Computed values

1. ScC3O6H3 (R3m): PBEsol m_e* 1.16 m_e
2. GaIn₂NaI₄ (P2/m): mBJ m_e* 0.33 m_e